transition-state theory on rev-vdW-DF2//r2SCAN+rVV10 (no better than guessing on published processes) run on Si(100)-(2×1), with one H on each dimer atom versus amorphous SiO2 with 4.1 OH per nm², initial uptake of bis(2,4-dimethylpentadienyl)ruthenium with no inhibitor, precursor at 10 Pa (remark: this method missed its lab check on sticking probabilities; first steps on ideal surfaces, not a film's selectivity; one patch of a glass that a learned potential made; the slab has a lower form; this approach missed its lab check on selectivity; uptake on H-terminated Si may be too low; uptake on SiO2 is rough) finished: log10 of the uptake rate on H-terminated Si normalized to that on SiO2 at 150 °C = -3.2, log10 of the uptake rate on H-terminated Si normalized to that on SiO2 at 250 °C = -2.8, log10 of the uptake rate on H-terminated Si normalized to that on SiO2 at 350 °C = -2.2